Simulation summary

Compound; Case; Theory; Remark; Shortest W-Rh distance [Å]; Bader charge of the W solute [e]; Expansion normal to the boundary, relative to the clean one [Å]
W solutes at the symmetric Σ11 (113)[1-10] tilt boundary in fcc Rh; substituting for Rh, 1.19 solute atoms per nm²; r2SCAN; the solute's site lies off the boundary plane; 2.62; 1.18; 0.01